Calculated properties

gaseous Zr(MeCp)(OMe) (name: methoxo(methylcyclopentadienyl)zirconium) was studied in binary-encounter-Bethe (BEB) theory on G0W0 levels//ωB97X-D3(BJ) (remark: not checked against measurements), where its total electron ionization cross section at 8 eV equals 1.14 Å², its total electron ionization cross section at 10 eV equals 2.48 Å², its total electron ionization cross section at 12 eV equals 4.18 Å², its total electron ionization cross section at 15 eV equals 7.10 Å², its total electron ionization cross section at 20 eV equals 12.6 Å² and its total electron ionization cross section at 30 eV equals 20.0 Å².